HSE06 ΔSCF on r2SCAN+rVV10 geometries gives an O atom (in ClMoO2; bonded to Mo, and to Hf of the surface) of the adsorbed product of the step O-H* + MoO2Cl2 → O-MoO2Cl* + HCl on amorphous HfO2 with 6.7 OH groups/nm² (θ = 0.84 nm⁻²) (remark: its lab check passed, but had no case like this; one small patch, and a learned potential made the glass; the product may have lower forms) an O 1s binding energy (referenced to the vacuum level of the adsorbate-free surface, calibrated to one measured line) of 535.02 eV and an O 1s binding energy shift relative to the substrate peak of 0.67 eV.
PBEsol ΔSCF on r2SCAN+rVV10 geometries gives an O atom (in C2H6GaO3; bonded to H and O; accepting 2 H bonds from O, donating an H bond to O) of the adsorbed product of the step O-GaMe2* + O3 → O-GaMe(CH2-OOOH)* (earlier: GaMe3 binds at O-H and loses Me as CH4) on α-cristobalite SiO2(101) with 4.9 single silanols per nm² (coverage 0.61 per nm²) (remark: its lab check passed, but had no case like this; the product may have lower forms) an O 1s binding energy (referenced to the vacuum level of the adsorbate-free surface, calibrated to one measured line) of 538.69 eV and an O 1s binding energy shift relative to the substrate peak of 0.75 eV.